According to r2SCAN-L, potassium sodium silver antimonide (K₂NaAg₃Sb₂) [R3̄m] has an electron effective mass m* of 0.35 m₀.
At the DFT-PBEsol level, Zn₃Be₂Se₄Te [R3m] shows an electron effective mass m* of 0.14 m₀.
According to DFT (LDA), yttrium aluminum gallium nitride (YAl₂GaN₄) [Pm] has an electron effective mass m* of 0.27 m₀.
According to rev-vdW-DF2, strontium lithium sulfide (SrLi₂S₂) [P3̄m1] has an electron effective mass m* of 0.67 m₀.
According to DFT (LDA), CaBaSbBr [R3̄m] has an electron effective mass m* of 0.65 m₀.
At the DFT-r2SCAN level, YKPo₂ [P6₃/mmc] shows an electron effective mass m* of 0.51 m₀.
At the DFT-r2SCAN level, calcium indium telluride (CaIn₂Te₄) [I4/m] shows an electron effective mass m* of 0.31 m₀.
At the GFN1-xTB (tight binding) level, B₃N₂P [I4̄m2] shows an electron effective mass m* of 1.35 m₀.
According to r2SCAN+D3(BJ)-ATM, Na₃Fr₂Br₂Cl₃ [Cm] has an electron effective mass m* of 0.36 m₀.
According to MGGAC, Sr2HfTe4 [Pbam] has an electron effective mass m* of 0.54 m₀.
According to DFT-r2SCAN, Be₃Zn₃Se₅Te [P3m1] has an electron effective mass m* of 0.18 m₀.
According to AM05+U, mercury zinc sulfide (HgZn₂S₃) [R3m] has an electron effective mass m* of 0.13 m₀.